According to r2SCAN, amorphous gallium zinc oxide (Ga:Zn = 1:5 in atomic ratio) with interstitial oxygen (charge -2, as an oxide ion, with O bonded to Ga at 1.89 Å, Ga at 2.00 Å, Zn at 2.02 Å, Zn at 2.07 Å) (remark: a learned potential made the glass; a lower form exists) has a highest harmonic wavenumber of the defect with the host atoms frozen of 552 cm^-1 and an atoms-in-molecules (AIM) charge on that oxygen atom of -1.30 e. According to r2SCAN, fluorine interstitial in a-InGaZnO4 (charge -1, as a fluoride ion, with F bonded to In at 2.10 Å, Zn at 2.24 Å, In at 2.32 Å) (remark: a learned potential made the glass) has a highest harmonic wavenumber of the defect with the host atoms frozen of 422 cm^-1 and an atoms-in-molecules (AIM) charge on that fluorine atom of -0.80 e. According to r2SCAN, amorphous gallium zinc oxide (Ga:Zn = 5:1 in atomic ratio) with interstitial fluorine (charge -1, as a fluoride ion, with F bonded to Ga at 1.96 Å, Zn at 2.23 Å) (remark: a learned potential made the glass) has a highest harmonic wavenumber of the defect with the host atoms frozen of 343 cm^-1 and an atoms-in-molecules (AIM) charge on that fluorine atom of -0.81 e. According to r2SCAN, Cl_i in a-In-Ga-Zn-O (In:Ga:Zn = 3:2:1) (charge -1, as a chloride ion, with Cl bonded to In at 2.60 Å, In at 2.69 Å) (remark: a learned potential made the glass) has a highest harmonic wavenumber of the defect with the host atoms frozen of 235 cm^-1 and an atoms-in-molecules (AIM) charge on that chlorine atom of -0.69 e.